{"formula": "lone gallium atom on a free-standing one-layer 1H-WSe₂ membrane with a small pore of two neighbouring missing Se columns", "xc": "RPBE on r²SCAN+rVV10 geometries", "remark": "not checked against measurements; leaving the opening costs more", "barrier to pass through the sheet from where it lands [eV]": 1.27, "barrier to pass through the sheet from its deepest site [eV]": 0.92}